First-principles data

- Y2AgAuO4 (space group P-6m2): hybrid DFT (HSE06) clamped-ion dielectric permittivity ε(∞) 4.47, optical refractive index 2.11, optical anisotropy Δn 0.085, sub-bandgap reflectance 0.128, α$_e$ 16.9 Å³ per formula unit
- CuAuF5 (space group C2/c): hybrid DFT (HSE06) clamped-ion dielectric permittivity ε(∞) 2.78, optical refractive index 1.67, optical anisotropy Δn 0.226, sub-bandgap reflectance 0.062, α$_e$ 8.09 Å³ per formula unit
- La$_2$MoO$_6$ (space group I4$_1$/acd, tetragonal): DFT (r2SCAN) √⟨u²⟩ per Cartesian component for La at 0 K 0.032 Å, √⟨u²⟩ per Cartesian component for Mo at 0 K 0.038 Å, √⟨u²⟩ per Cartesian component for O at 0 K 0.061 Å
- La3ONS2 (space group C2/m), at 300 K: DFT (r2SCAN) median phonon group velocity (heat-carrying modes, κ$_{max}$ direction) 1.8 km s⁻¹, median lifetime of the phonons responsible for heat conduction along the easiest heat-flow direction 17 ps
- elemental selenium (Se) (space group C222$_1$, orthorhombic), valence-band holes: r2SCAN with spin–orbit coupling Seebeck coefficient S at T = 600 K and doping concentration 1e+18 cm⁻³ 710 μV/K, Seebeck coefficient S at T = 600 K and doping concentration 1e+19 cm⁻³ 513 μV/K, Seebeck coefficient S at T = 600 K and doping concentration 1e+20 cm⁻³ 323 μV/K, Seebeck coefficient S at T = 600 K and doping concentration 1e+21 cm⁻³ 160 μV/K
- LaGa$_3$(BO$_3$)$_4$ (space group R32, rhombohedral), valence-band holes: r2SCAN with spin–orbit coupling (remark: The holes are so heavy that they may hop rather than move in bands, which the calculation assumes) Seebeck coefficient S at T = 600 K and doping concentration 1e+18 cm⁻³ 792 μV/K, Seebeck coefficient S at T = 600 K and doping concentration 1e+19 cm⁻³ 593 μV/K, Seebeck coefficient S at T = 600 K and doping concentration 1e+20 cm⁻³ 395 μV/K, Seebeck coefficient S at T = 600 K and doping concentration 1e+21 cm⁻³ 192 μV/K
- BiMn2O2(PO4) (space group Pnma): r2SCAN+U pressure coefficient dω/dp of the highest optical phonon 5.3 cm-1/GPa, Grüneisen constant of the highest-frequency vibration 0.42, lowest mode gamma of vibrations at 50 cm-1 or higher -8.3, bulk modulus 88 GPa
- YFeTeO$_6$ (space group P-31c, trigonal), at 300 K: r2SCAN+U median mean free path of heat carriers 46 nm, median speed of heat-carrying phonons 3.3 km s⁻¹, median lifetime of heat-carrying phonons 13 ps